Q: What does DFT (PBE) give for lithium at the cadmium position in rhombohedral CdSiO3 (R32) (1 in 8)?
A: The lattice constant a is 5.242 Å, the lattice constant c is 13.05 Å, the mean distance from the doped site to its 3 nearest neighbours is 1.900 Å and the change in volume per atom is -1.888 %.